First-principles data

crystal & space group & system & theory & remark & density of states within about 0.2 eV of the Fermi energy [states/eV per atom] \\
\hline
ZrTiSi2 & P21/m & - & r2SCAN meta-GGA & - & 0.261 \\
monoclinic TiGeSi & C2/c & (001) face, 6.5 Å thick film & DFT-LDA & - & 0.955 \\
orthorhombic Pt₂GeSi & Pmn2₁ & (100) face, 5.5 Å thick film & GGA-PBE & - & 0.473 \\
monoclinic zirconium tantalum telluride Zr₃TaTe₈ & P2/m & 2D sheet, 1-layer-thick film & PBE+D3(BJ) & doubtful & 0.494 \\